Within a learned potential, quasi-harmonic to first order, on a structure that the potential relaxed and DFT didn't, bismuth oxyfluoride (BiOF) in P4/nmm is found to have an αL (directional avg., 300 K, ML potential) of 22.6 ×10⁻⁶ K⁻¹, a Grüneisen parameter γ at 300 K (MLIP) of 3.46, an αV KT (300 K, ML potential) of 8.58 MPa/K, a lattice thermal expansion coefficient (1/a)(da/dT) at 300 K with an ML potential of 22.2 ×10⁻⁶ K⁻¹, a linear thermal expansion coefficient along the b axis at 300 K from a machine-learned potential of 22.2 ×10⁻⁶ K⁻¹ and an αc (300 K, MLIP) of 23.5 ×10⁻⁶ K⁻¹.

MgWN₂ in R3m was studied in a learned potential, quasi-harmonic to first order, on a structure that the potential relaxed and DFT didn't, where its αL (directional avg., 300 K, ML potential) equals 5.1 ×10⁻⁶ K⁻¹, its mean linear thermal expansion coefficient from 300 to 1000 K predicted by a machine-learning potential equals 6.6 ×10⁻⁶ K⁻¹, its Grüneisen parameter γ at 300 K (MLIP) equals 1.41, its αV KT (300 K, ML potential) equals 4.08 MPa/K, its lattice thermal expansion coefficient (1/a)(da/dT) at 300 K with an ML potential equals 5.0 ×10⁻⁶ K⁻¹ and its linear thermal expansion coefficient along the b axis at 300 K from a machine-learned potential equals 5.0 ×10⁻⁶ K⁻¹.

Within a learned potential, quasi-harmonic to first order, on a structure that the potential relaxed and DFT didn't, phenacite-type germanium nitride is found to have an αL (directional avg., 300 K, ML potential) of 1.3 ×10⁻⁶ K⁻¹, a mean linear thermal expansion coefficient from 300 to 1000 K predicted by a machine-learning potential of 2.6 ×10⁻⁶ K⁻¹, a Grüneisen parameter γ at 300 K (MLIP) of 0.36, an αV KT (300 K, ML potential) of 0.79 MPa/K, a lattice thermal expansion coefficient (1/a)(da/dT) at 300 K with an ML potential of 1.0 ×10⁻⁶ K⁻¹ and a linear thermal expansion coefficient along the b axis at 300 K from a machine-learned potential of 1.0 ×10⁻⁶ K⁻¹.

Within a learned potential, quasi-harmonic to first order, on a structure that the potential relaxed and DFT didn't, Ni₁₁Ir in P4/mmm is found to have an αL (directional avg., 300 K, ML potential) of 10.9 ×10⁻⁶ K⁻¹, a mean linear thermal expansion coefficient from 300 to 1000 K predicted by a machine-learning potential of 11.5 ×10⁻⁶ K⁻¹, a Grüneisen parameter γ at 300 K (MLIP) of 1.90, an αV KT (300 K, ML potential) of 6.59 MPa/K, a lattice thermal expansion coefficient (1/a)(da/dT) at 300 K with an ML potential of 12.1 ×10⁻⁶ K⁻¹ and a linear thermal expansion coefficient along the b axis at 300 K from a machine-learned potential of 12.1 ×10⁻⁶ K⁻¹.

Within a learned potential, quasi-harmonic to first order, on a structure that the potential relaxed and DFT didn't, beryllium silicon nitride (BeSiN₂) in Pmc2₁ is found to have an αL (directional avg., 300 K, ML potential) of 3.0 ×10⁻⁶ K⁻¹, a mean linear thermal expansion coefficient from 300 to 1000 K predicted by a machine-learning potential of 5.4 ×10⁻⁶ K⁻¹, a Grüneisen parameter γ at 300 K (MLIP) of 0.86, an αV KT (300 K, ML potential) of 2.15 MPa/K, a lattice thermal expansion coefficient (1/a)(da/dT) at 300 K with an ML potential of 2.6 ×10⁻⁶ K⁻¹ and a linear thermal expansion coefficient along the b axis at 300 K from a machine-learned potential of 3.5 ×10⁻⁶ K⁻¹.

Within a learned potential, quasi-harmonic to first order, on a structure that the potential relaxed and DFT didn't, HfZr₃O in P1 is found to have an αL (directional avg., 300 K, ML potential) of 6.7 ×10⁻⁶ K⁻¹, a mean linear thermal expansion coefficient from 300 to 1000 K predicted by a machine-learning potential of 7.3 ×10⁻⁶ K⁻¹, a Grüneisen parameter γ at 300 K (MLIP) of 1.33 and an αV KT (300 K, ML potential) of 2.65 MPa/K.

NaMn₃AlO₈ in R3̄m was studied in a learned potential, quasi-harmonic to first order, on a structure that the potential relaxed and DFT didn't, where its αL (directional avg., 300 K, ML potential) equals 7.4 ×10⁻⁶ K⁻¹, its mean linear thermal expansion coefficient from 300 to 1000 K predicted by a machine-learning potential equals 9.5 ×10⁻⁶ K⁻¹, its Grüneisen parameter γ at 300 K (MLIP) equals 0.99, its αV KT (300 K, ML potential) equals 2.75 MPa/K, its lattice thermal expansion coefficient (1/a)(da/dT) at 300 K with an ML potential equals 8.9 ×10⁻⁶ K⁻¹ and its linear thermal expansion coefficient along the b axis at 300 K from a machine-learned potential equals 8.9 ×10⁻⁶ K⁻¹.

alpha-Al2O3 in R-3c was studied in a learned potential, quasi-harmonic to first order, on a structure that the potential relaxed and DFT didn't, where its αL (directional avg., 300 K, ML potential) equals 5.3 ×10⁻⁶ K⁻¹, its mean linear thermal expansion coefficient from 300 to 1000 K predicted by a machine-learning potential equals 7.3 ×10⁻⁶ K⁻¹, its Grüneisen parameter γ at 300 K (MLIP) equals 1.32, its αV KT (300 K, ML potential) equals 4.04 MPa/K, its lattice thermal expansion coefficient (1/a)(da/dT) at 300 K with an ML potential equals 5.0 ×10⁻⁶ K⁻¹ and its linear thermal expansion coefficient along the b axis at 300 K from a machine-learned potential equals 5.0 ×10⁻⁶ K⁻¹. As measured, it has a linear thermal expansion coefficient of 8 10⁻⁶/K (dense ceramic), a Grüneisen parameter of 1.27 (α-Al2O3, 298 K) and a linear thermal expansion coefficient of 8.1 10⁻⁶/K (trigonal, single crystal, in the basal plane, 293 to 1073 K).